Simulation summary

calcite-type aluminum orthoborate in R$\bar{3}$c by r2SCAN => α$_{V}$/3 at 300 K (r2SCAN, full QHA) 5.4 ppm/°C, proportion of the positive part of the thermal expansion coefficient α at 300 K cancelled by phonons with Grüneisen parameter γ < 0, from the r2SCAN functional 0.00 %, r2SCAN-calculated κ$_{ph}$/CLTE at T = 300 K 8.50 MW/m